DFT results

Within PET-MAD-S 1.6 (machine-learned potential), AuAgCl6 (P312) (+1.5% biaxial strain in the (0001) plane) is found to have a strain energy per atom of 1.610 meV per atom and an average of the two in-plane principal stresses (tension taken as positive) of 0.709 GPa. Mg2LaAs2 (P-3m1) (biaxial ε∥ = +3%, (0001) plane) was studied in PET-MAD-S 1.6 (machine-learned potential), where its strain energy per atom equals 14.01 meV per atom and its average of the two in-plane principal stresses (tension taken as positive) equals 2.999 GPa. Within GFN1-xTB (tight binding), GaAl3P4 (Pmm2) (biaxial ε∥ = +0.75%, (100) plane) is found to have a strain energy per atom of 0.910 meV per atom and an average of the two in-plane principal stresses (tension taken as positive) of 0.943 GPa. In3GaAl4SbAs7 (Pm) (biaxial ε∥ = +3.6%, (100) plane) was studied in PBEsol, where its strain energy per atom equals 19.83 meV per atom and its average of the two in-plane principal stresses (tension taken as positive) equals 3.350 GPa. Sc6Ru4FeCo (P4/mmm) ([100] axis strained by +3%, remaining dimensions unchanged) was studied in HSE06 (remark: doubtful), where its strain energy per atom equals 9.440 meV per atom and its tension-positive uniaxial stress equals 5.985 GPa. tetragonal perovskite barium metatitanate ([100]–[001] shear strain: +3.6%) was studied in LDA+U (remark: doubtful), where its strain energy per atom equals 6.549 meV per atom and its τ equals 4.687 GPa. In7GaP5Sb3 (R3m) (+1.5% biaxial strain in the (0001) plane, other dimensions held) was studied in PBEsol, where its strain energy per atom equals 5.083 meV per atom and its average of the two in-plane principal stresses (tension taken as positive) equals 1.883 GPa. Within EAM (force field), Co7Ag (Fmm2) (+3% biaxial strain parallel to (001), zero out-of-plane strain) is found to have a strain energy per atom of 23.48 meV per atom and an average of the two in-plane principal stresses (tension taken as positive) of 9.689 GPa. manganese aluminum (MnAl) (P4/mmm) (uniaxial [110] strain of +3%) was studied in PET-OMat-S (machine-learned potential), where its strain energy per atom equals 5.527 meV per atom and its tension-positive uniaxial stress equals 4.645 GPa. antiperovskite Li3SeH (biaxial ε∥ = +1%, (111) plane) was studied in LDA, where its strain energy per atom equals 0.771 meV per atom and its average of the two in-plane principal stresses (tension taken as positive) equals 1.124 GPa. Within optPBE-vdW, rhombohedral diantimony tritelluride (R-3m) ([11-20]–[1-100] shear strain: +3.6%) is found to have a strain energy per atom of 3.425 meV per atom and a τ of 0.883 GPa. Within SevenNet-l3i5 (machine-learned potential), NaBaVF6 (P312) (biaxial ε∥ = -0.5%, (0001) plane) is found to have a strain energy per atom of 0.150 meV per atom and an average of the two in-plane principal stresses (tension taken as positive) of -0.273 GPa. Within HSE06, Cu2SnTe3 (Imm2) (+1.5% biaxial strain in the (010) plane) is found to have a strain energy per atom of 3.800 meV per atom and an average of the two in-plane principal stresses (tension taken as positive) of 1.370 GPa. rock-salt indium monophosphide (-1.5% biaxial strain parallel to (001), zero out-of-plane strain) was studied in GFN1-xTB (tight binding), where its strain energy per atom equals 8.078 meV per atom and its average of the two in-plane principal stresses (tension taken as positive) equals -4.647 GPa. Within PET-MAD-S 1.6 (machine-learned potential), SrLa2Cu3Ag3 (P-62m) (-1.6% uniaxial strain along [11-20]) is found to have a strain energy per atom of 0.938 meV per atom and a tension-positive uniaxial stress of -0.779 GPa. Within r2SCAN+D3(BJ), Sr3Ga3Ge2TaO14 (P321) (+3% biaxial strain parallel to (0001), zero out-of-plane strain) is found to have a strain energy per atom of 15.78 meV per atom and an average of the two in-plane principal stresses (tension taken as positive) of 5.891 GPa.